TlAl₃P₄ (P3m1) was studied in PET-OMat-S (machine-learned potential), where its elastic stiffness coefficient c44 equals 34.92 GPa, its isotropic Poisson ratio (VRH) equals 0.269, its polycrystalline longitudinal sound velocity equals 5.761 km s⁻¹, its transverse elastic wave velocity in the polycrystal equals 3.240 km s⁻¹ and its Debye characteristic temperature from elastic data equals 380.2 K.

Within SevenNet-0 (machine-learned potential), Ba₂TaO₄ (I4/mmm) is found to have an elastic stiffness coefficient c44 of 31.34 GPa, an isotropic Poisson ratio (VRH) of 0.293, a polycrystalline longitudinal sound velocity of 4.219 km s⁻¹, a transverse elastic wave velocity in the polycrystal of 2.282 km s⁻¹ and a Debye characteristic temperature from elastic data of 296.5 K.

Within PET-OMAD-S (machine-learned potential), CuAgZnTiS₄ (I-4) is found to have an elastic stiffness coefficient c44 of 26.21 GPa, an isotropic Poisson ratio (VRH) of 0.381, a polycrystalline longitudinal sound velocity of 4.885 km s⁻¹, a transverse elastic wave velocity in the polycrystal of 2.141 km s⁻¹ and a Debye characteristic temperature from elastic data of 266.9 K.

SnGeSi₄ (I-4m2) was studied in GFN1-xTB (tight binding), where its elastic stiffness coefficient c44 equals 37.06 GPa, its isotropic Poisson ratio (VRH) equals 0.318, its empirically estimated Vickers hardness equals 4.926 GPa, its polycrystalline longitudinal sound velocity equals 5.878 km s⁻¹, its transverse elastic wave velocity in the polycrystal equals 3.038 km s⁻¹ and its Debye characteristic temperature from elastic data equals 352.1 K.

ZrVAl₂ (I4/mmm) was studied in PET-MAD-S 1.6 (machine-learned potential), where its elastic stiffness coefficient c44 equals 80.75 GPa and its isotropic Poisson ratio (VRH) equals 0.370.

Within PET-OMat-S+D3(BJ) (machine-learned potential), Be2HgZnS4 (P3m1) is found to have an elastic stiffness coefficient c44 of 24.88 GPa, an isotropic Poisson ratio (VRH) of 0.313, a polycrystalline longitudinal sound velocity of 5.027 km s⁻¹, a transverse elastic wave velocity in the polycrystal of 2.622 km s⁻¹ and a Debye characteristic temperature from elastic data of 333.8 K.

Within MACE-MPA-0 (machine-learned potential), CaRu₂S₆ (P-31m) is found to have an elastic stiffness coefficient c44 of 36.48 GPa, a max. Γ phonon freq. (computed cell) of 319.7 1/cm, an isotropic Poisson ratio (VRH) of 0.329, a polycrystalline longitudinal sound velocity of 5.109 km s⁻¹, a transverse elastic wave velocity in the polycrystal of 2.580 km s⁻¹ and a Debye characteristic temperature from elastic data of 322.1 K.

ilmenite-type MgGeO₃ (R-3) was studied in PET-OMAD-S (machine-learned potential), where its elastic stiffness coefficient c44 equals 81.64 GPa, its max. Γ phonon freq. (computed cell) equals 682.0 1/cm, its isotropic Poisson ratio (VRH) equals 0.269, its polycrystalline longitudinal sound velocity equals 7.817 km s⁻¹, its transverse elastic wave velocity in the polycrystal equals 4.396 km s⁻¹ and its Debye characteristic temperature from elastic data equals 680.7 K. As measured, it has a longitudinal speed of sound of 7.97 km/s (ilmenite structure, polycrystal) and a transverse speed of sound of 4.21 km/s (ilmenite structure, polycrystal).

Within MACE-MPA-0 (machine-learned potential), LaZn₃Si (P4mm) is found to have an elastic stiffness coefficient c44 of 52.71 GPa, an isotropic Poisson ratio (VRH) of 0.251, a polycrystalline longitudinal sound velocity of 4.659 km s⁻¹, a transverse elastic wave velocity in the polycrystal of 2.685 km s⁻¹ and a Debye characteristic temperature from elastic data of 331.6 K.

NiAu₄Cu (P4/mmm) was studied in SevenNet-l3i5 (machine-learned potential), where its elastic stiffness coefficient c44 equals 19.71 GPa, its isotropic Poisson ratio (VRH) equals 0.455, its polycrystalline longitudinal sound velocity equals 2.840 km s⁻¹, its transverse elastic wave velocity in the polycrystal equals 0.817 km s⁻¹ and its Debye characteristic temperature from elastic data equals 110.2 K.

RbMoF₆ (R-3) was studied in PET-OMat-S (machine-learned potential), where its elastic stiffness coefficient c44 equals 4.67 GPa, its isotropic Poisson ratio (VRH) equals 0.300, its polycrystalline longitudinal sound velocity equals 2.559 km s⁻¹, its transverse elastic wave velocity in the polycrystal equals 1.369 km s⁻¹ and its Debye characteristic temperature from elastic data equals 175.1 K.

Within DFT-r2SCAN, Au2As (Fm-3m) is found to have an elastic stiffness coefficient c44 of 12.23 GPa, an isotropic Poisson ratio (VRH) of 0.456, a polycrystalline longitudinal sound velocity of 3.034 km s⁻¹, a transverse elastic wave velocity in the polycrystal of 0.862 km s⁻¹ and a Debye characteristic temperature from elastic data of 107.5 K.

Within PET-OMat-S (machine-learned potential), NbAlN₂ (I4₁/amd) is found to have an elastic stiffness coefficient c44 of 96.52 GPa, an isotropic Poisson ratio (VRH) of 0.290, a polycrystalline longitudinal sound velocity of 8.466 km s⁻¹, a transverse elastic wave velocity in the polycrystal of 4.604 km s⁻¹ and a Debye characteristic temperature from elastic data of 711.5 K.

La₂Sc₂Ge₂N (I4/mmm) was studied in PET-MAD-S 1.6 (machine-learned potential), where its elastic stiffness coefficient c44 equals 30.46 GPa, its isotropic Poisson ratio (VRH) equals 0.229, its polycrystalline longitudinal sound velocity equals 4.577 km s⁻¹, its transverse elastic wave velocity in the polycrystal equals 2.714 km s⁻¹ and its Debye characteristic temperature from elastic data equals 319.1 K.

Within MACE-MPA-0 (machine-learned potential), Pb₂SrS₃ (P-3m1) is found to have an elastic stiffness coefficient c44 of 36.47 GPa, an isotropic Poisson ratio (VRH) of 0.266, a polycrystalline longitudinal sound velocity of 3.752 km s⁻¹, a transverse elastic wave velocity in the polycrystal of 2.118 km s⁻¹ and a Debye characteristic temperature from elastic data of 232.4 K.

Within DFT-PBEsol, B2 ScCu (Pm-3m) is found to have an elastic stiffness coefficient c44 of 53.00 GPa, an isotropic Poisson ratio (VRH) of 0.307, a polycrystalline longitudinal sound velocity of 5.348 km s⁻¹, a transverse elastic wave velocity in the polycrystal of 2.822 km s⁻¹ and a Debye characteristic temperature from elastic data of 368.4 K.